TaW3Mo4 (space group #47), -0.75% equibiaxial strain in (100); HISS; density of states N(E) averaged over approximately EF ± 0.2 eV 0.369 states/eV per atom; mean in-plane normal stress in the tension-positive convention -4.972 GPa